First-principles data

[r2SCAN on HSE06 geometries] elemental silicon (Si), scandium interstitial, charge +1, spin 1, about C3v symmetry, nucleus: Si with 4 Si at 2.35 to 2.36 Å, 4.53 Å from the atom with the most spin, mean of 6 alike (remark: the ground state is unsure; the isotropic part lacks core polarization): Fermi-contact hyperfine coupling a for silicon-29 = -12.3 MHz, silicon-29 dipolar hyperfine coupling constant (A∥ − A_iso)/2 = -0.11 MHz
[DD-PBE0 on HSE06 geometries] alpha-quartz silicon dioxide, defect pair of carbon at the oxygen position and the hydrogen interstitial, charge 0, spin 1/2, about C1 symmetry, nucleus: Si with 3 O at 1.61 to 1.62 Å and 1 C at 1.80 Å, 1.8 Å from the atom with the most spin, mean of 2 alike (remark: the isotropic part lacks core polarization): Fermi-contact hyperfine coupling a for silicon-29 = 54.2 MHz, silicon-29 dipolar hyperfine coupling constant (A∥ − A_iso)/2 = -1.94 MHz
[HSE06 hybrid DFT] sinoite (disilicon dinitride oxide), missing oxygen atom, charge -1, spin 1/2, about C1 symmetry, nucleus: Si with 1 O at 1.63 Å and 3 N at 1.72 to 1.74 Å, 4.85 Å from the atom with the most spin (remark: the isotropic part lacks core polarization): Fermi-contact hyperfine coupling a for silicon-29 = -49.6 MHz, silicon-29 dipolar hyperfine coupling constant (A∥ − A_iso)/2 = -1.91 MHz
[DD-PBE0 on HSE06 geometries] zinc-blende carborundum, carbon self-interstitial, 3C polytype, charge 0, spin 1, about D2d symmetry, nucleus: Si with 4 C at 1.87 to 1.89 Å, 7.33 Å from the atom with the most spin, mean of 8 alike (remark: the isotropic part lacks core polarization): Fermi-contact hyperfine coupling a for silicon-29 = -3.92 MHz, silicon-29 dipolar hyperfine coupling constant (A∥ − A_iso)/2 = -0.07 MHz
[PBEsol on HSE06 geometries] β-Si3N4 in P63/m, P on Si's site next to a vacancy of N, charge -1, spin 1/2, on the N site with 3 Si at a mean 1.74 Å, about C1 symmetry, nucleus: Si with 4 N at 1.72 to 1.74 Å, 5.4 Å from the atom with the most spin (remark: this charge is never the stable one; the isotropic part lacks core polarization): Fermi-contact hyperfine coupling a for silicon-29 = -34.3 MHz, silicon-29 dipolar hyperfine coupling constant (A∥ − A_iso)/2 = -1.59 MHz